| Crystal | Space group | System | Theory | Remark | Result |
|---|---|---|---|---|---|
| Ba3P2Se8 | No. 14 | As_Se defect, 4e Wyckoff site, (x, y, z) = (0.12, 0.55, 0.15) | r2SCAN+rVV10 with HSE06 band edges | - | number of unpaired electrons per defect of charge +2 1; number of unpaired electrons per defect of charge +1 0.00; number of unpaired electrons per defect of charge 0 1; number of unpaired electrons per defect of charge -1 0.00 |
| FeSi4P4 | P1 | Si vacancy, site 1a at 0.85 0.97 0.7 | r2SCAN with HSE06 band edges | further charges may be stable | number of unpaired electrons per defect of charge +1 1; number of unpaired electrons per defect of charge 0 0.00; number of unpaired electrons per defect of charge -2 2; number of unpaired electrons per defect of charge -3 1 |
| spinel Sc2MgS4 | - | Zr_Sc defect | r2SCAN with HSE06 band edges | further charges may be stable | number of unpaired electrons per defect of charge +1 0.00; number of unpaired electrons per defect of charge 0 1 |
| Ti4Ag2O9 | No. 12 | V_Ag defect, Wyckoff 4i, at 0.02 0 0.38 in direct coordinates | r2SCAN with HSE06 band edges | further charges may be stable | number of unpaired electrons per defect of charge 0 1; number of unpaired electrons per defect of charge -1 0.00 |
| Si2Se | Cmcm | Cl on Se's site | r2SCAN+rVV10 with HSE06 band edges | - | number of unpaired electrons per defect of charge +1 0.00; number of unpaired electrons per defect of charge 0 1 |
| Cd2Na14O9 | No. 147 | Li_Cd defect | r2SCAN with HSE06 band edges | further charges may be stable | number of unpaired electrons per defect of charge 0 1; number of unpaired electrons per defect of charge -1 0.00 |
| orthorhombic TiLa2O5 | - | Ti_La defect, 4c lattice site at (0.1, 0.25, 0.22) in reduced coordinates | r2SCAN with HSE06 band edges | - | number of unpaired electrons per defect of charge +1 0.00; number of unpaired electrons per defect of charge 0 1; number of unpaired electrons per defect of charge -1 0.00 |
| alpha-Mo2HfO8 | - | Mo_i defect | r2SCAN+rVV10 with HSE06 band edges | - | number of unpaired electrons per defect of charge +6 0.00; number of unpaired electrons per defect of charge +5 1; number of unpaired electrons per defect of charge +4 2; number of unpaired electrons per defect of charge +3 3; number of unpaired electrons per defect of charge +2 2; number of unpaired electrons per defect of charge +1 1 |
| Ca2SiB2O7 | P-421m | Si vacancy | r2SCAN with HSE06 band edges | further charges may be stable | number of unpaired electrons per defect of charge -4 0.00 |
| ilmenite-type SnCaO3 | - | V_O defect | r2SCAN with HSE06 band edges | further charges may be stable | number of unpaired electrons per defect of charge +2 0.00; number of unpaired electrons per defect of charge +1 1; number of unpaired electrons per defect of charge 0 0.00 |
| Cu2ZnSiSe2S2 | C2 | Se vacancy | r2SCAN with HSE06 band edges | - | number of unpaired electrons per defect of charge +2 0.00; number of unpaired electrons per defect of charge 0 0.00; number of unpaired electrons per defect of charge -1 1; number of unpaired electrons per defect of charge -2 0.00 |
| InScO3 | No. 148 | V_Sc defect | r2SCAN with HSE06 band edges | further charges may be stable | number of unpaired electrons per defect of charge +3 0.00; number of unpaired electrons per defect of charge +2 1; number of unpaired electrons per defect of charge +1 0.00; number of unpaired electrons per defect of charge -2 1; number of unpaired electrons per defect of charge -3 0.00 |